Computed values

formula, space group, system, theory, formation energy [eV atom⁻¹]
YAuGe, No. 186, -, DFT (PBE), -0.85
Cd4GeSe6, No. 9, -, HSEsol, -0.60
Bi9O8Cl11, P-1, no spin, r2SCAN+rVV10, -1.43
NdTeCl, No. 62, -, DFT (PBE), -1.84
Li2Ba4Bi3, No. 139, -, DFT (r2SCAN), -1.01
CaRhAs, No. 198, -, DFT (r2SCAN), -0.95
ScRu5Si4, No. 12, -, DFT (r2SCAN), -0.76
Ir2Os3ReO12, No. 10, -, DFT (PBEsol), -1.03
RbBaLuF6, No. 174, -, DFT (PBEsol), -3.69
K2CdSn, No. 194, -, DFT (r2SCAN), -0.26
Pt2GaBr7, No. 12, -, r2SCAN+rVV10, -0.48
K2PtBiAs, No. 38, -, DFT (r2SCAN), -0.52
ScBeC, P63/mmc, -, DFT (PBE), -0.46
Na5CuO2S, No. 123, -, DFT (r2SCAN), -1.27
La2AlGe2, No. 63, -, DFT (r2SCAN), -0.83
elpasolite K2NaNiF6, -, -, r2SCAN+U, -2.66
ZnInTe2Br, No. 122, -, r2SCAN+rVV10, -0.64
ZnGeN2, Pmc21, -, DFT (r2SCAN), -0.31
Na2PdTe2, No. 71, -, r2SCAN+rVV10, -0.77
CrV(BO3)2, No. 148, -, DFT (PBE), -2.23
Ba4HfTi3O12, No. 160, -, r2SCANh, -3.48
Hf4RuPt6Ga6, No. 229, -, DFT (r2SCAN), -0.90
Li3CeSb2, No. 164, -, DFT (r2SCAN), -1.00
PdV2S4, P-1, -, DFT (r2SCAN), -0.96
CdAl2Se4 (cadmium aluminum selenide), No. 38, -, HSEsol, -0.89
TaBe2Si2, I4/mmm, -, DFT (r2SCAN), 0.22
CuCrO(AsO4), No. 15, -, r2SCAN+rVV10, -1.54
LiYS2, No. 141, -, r2SCANh, -2.15
Fe11O16, No. 5, -, r2SCAN+U, -1.63
CsTlO2, No. 61, -, DFT (r2SCAN), -1.07
LuAsO3, No. 148, -, DFT (PBE), -2.30
CaCdI4, No. 8, -, r2SCAN+rVV10, -1.23